DFT results

compound; symmetry; system; theory; remark; formation energy E_f [eV]
Al8N7P; Cm; neutral nitrogen vacancy (V_N) (site 1 of 7), vs. pure elements, 32 atoms/cell; r2SCAN meta-GGA; -; 5.70
In5GaP4Sb2; C222; neutral indium on the phosphorus site (In_P), vs. pure elements, 24 atoms/cell; r²SCAN+D3(BJ)-ATM; -; 2.15
BaMgGe; P2_13; neutral magnesium interstitial (Mg_i), vs. pure elements, 24 atoms/cell; PET-OMat-S (machine-learned potential); -; 1.42
HfTi3Al2C2; P3m1; neutral titanium vacancy (V_Ti) (site 1 of 3), vs. pure elements, 32 atoms/cell; r2SCAN meta-GGA; -; 6.09
Zr2MoB6; P6/mmm; neutral Zr vacancy, 27-atom cell, from the pure elements; DFT (PBEsol); -; 3.90
LaGe3; R-3m; neutral germanium vacancy (V_Ge) (12-fold site), 48-atom host supercell, Ge-rich regime; r2SCAN meta-GGA; -; -0.19
Ba2ScPbO6; Fm-3m; neutral interstitial hydrogen atom (H_i), vs. pure elements, 40 atoms/cell; DFT (PBEsol); doubtful: the cell isn't fully relaxed; -2.06
Ga3Al3As4Sb2; P3m1; neutral Ga-on-Al antisite (site 3 of 3), 48-atom cell, from the pure elements; DFT (PBEsol); -; 0.03
W2Se3Te; Pmm2; neutral selenium interstitial (Se_i), vs. pure elements, 24 atoms/cell; DFT-LDA; doubtful: it includes the strain energy of another functional's geometry; 2.05
TaOI2; -; neutral Ta vacancy in a sheet, 32-atom cell, from the pure elements; r²SCAN+D3(BJ)-ATM; -; 6.03
RuIr3O8; Immm; neutral oxygen interstitial (O_i), vs. pure elements, 24 atoms/cell; MACE-MPA-0 (machine-learned potential); -; 2.82
HfTiSe2Te2; P-3m1; neutral Se-on-Te antisite, 54-atom cell, from the pure elements; rVV10; -; -0.82
Ta4W3Mo; Pmmm; neutral tantalum vacancy (V_Ta) (next to 8 W), vs. pure elements, 32 atoms/cell; DFT (PBEsol); -; 5.04
Ba2InO3Br; P4/nmm; neutral oxygen vacancy (V_O) (next to 2 In), vs. pure elements, 28 atoms/cell; r2SCAN meta-GGA; -; 4.34
YbBi2O4Cl; P4/mmm; neutral oxygen vacancy (V_O), vs. pure elements, 32 atoms/cell; r2SCAN meta-GGA; -; -0.44
SnSi3C2Ge2; Fmm2; neutral interstitial lithium atom (Li_i), vs. pure elements, 32 atoms/cell; HSE06 hybrid DFT; doubtful: it includes the strain energy of another functional's geometry; -0.42